Computed values

[Stillinger-Weber (force field)] CdHgZn2Te4 (cadmium mercury zinc telluride) (Aem2), Cm order with 62% unlike pairs: B_0 = 48 GPa